With r2SCAN meta-GGA, we obtain for cubic TiNi4Ga3 [No. 229] a density of 8.33 g/cm³, an energy above competing phases of 87 meV/atom, a cohesive energy of 4.37 eV/atom and a states at Fermi level of 0.60 per eV per atom. Calculations on orthorhombic Ba2La2Se5 [No. 62] with r2SCAN meta-GGA yield a density of 5.10 g/cm³, an energy above competing phases of 48 meV/atom and a cohesive energy of 5.06 eV/atom. Calculations on orthorhombic Tl2Cu2SnTe4 [No. 42] with r²SCAN+rVV10 yield a density of 7.62 g/cm³, an energy above competing phases of 19 meV/atom and a cohesive energy of 3.16 eV/atom. Calculations on orthorhombic SrLa4Pt4H [No. 19] (non-spin-polarized) with r2SCAN meta-GGA yield a density of 9.73 g/cm³, a cohesive energy of 5.28 eV/atom and a states at Fermi level of 0.647 per eV per atom. Calculations on rhombohedral InZr4Te8 [No. 166] with r2SCAN meta-GGA yield a density of 5.56 g/cm³, an energy above competing phases of 12 meV/atom, a cohesive energy of 4.31 eV/atom and a states at Fermi level of 0.39 per eV per atom. With r2SCAN meta-GGA, we obtain for hexagonal NaHg2O2I [No. 180] a density of 7.40 g/cm³, an energy above competing phases of -46 meV/atom and a cohesive energy of 2.31 eV/atom. With r²SCAN+U, we obtain for triclinic CaFeO(AsO4) [No. 2] a density of 4.29 g/cm³ and an energy above competing phases of 12 meV/atom. With r2SCAN meta-GGA, we obtain for monoclinic ThONH [No. 11] a density of 8.57 g/cm³, an energy above competing phases of 54 meV/atom and a cohesive energy of 6.16 eV/atom. Calculations on monoclinic Nb2NiSi2 [No. 12] with r2SCAN meta-GGA yield a density of 7.04 g/cm³, an energy above competing phases of 25 meV/atom, a cohesive energy of 6.11 eV/atom and a states at Fermi level of 0.17 per eV per atom. Calculations on Mo13O33 [C2] with r2SCAN meta-GGA yield a density of 4.88 g/cm³, an energy above competing phases of 30 meV/atom, a cohesive energy of 5.71 eV/atom and a states at Fermi level of 0.29 per eV per atom. Experimentally, HfN (Fm-3m) has a density of 13.84 g/cm³ (cubic, theoretical) and a cohesive energy of 8.03 eV per atom (NaCl type). With r2SCAN meta-GGA, we obtain for rock salt HfN a density of 13.80 g/cm³, a cohesive energy of 7.45 eV/atom and a states at Fermi level of 0.298 per eV per atom. Calculations on orthorhombic CuMnCl3 [No. 62] with r²SCAN+U+rVV10 yield a density of 3.51 g/cm³ and an energy above competing phases of 50 meV/atom. Calculations on InSbSe [Pnma] with r2SCAN meta-GGA yield a density of 5.65 g/cm³, an energy above competing phases of -18 meV/atom and a cohesive energy of 2.96 eV/atom. With r²SCAN+rVV10, we obtain for monoclinic C6H6ON2S2 [No. 14] a density of 1.62 g/cm³, an energy above competing phases of 183 meV/atom and a cohesive energy of 4.79 eV/atom. With r²SCAN+rVV10, we obtain for tetragonal Al2BiSb [No. 122] a density of 5.24 g/cm³, an energy above competing phases of 14 meV/atom and a cohesive energy of 3.31 eV/atom. Calculations on rhombohedral TlBiSe2 [No. 166] with r2SCAN meta-GGA yield a density of 7.86 g/cm³, an energy above competing phases of -49 meV/atom and a cohesive energy of 2.86 eV/atom.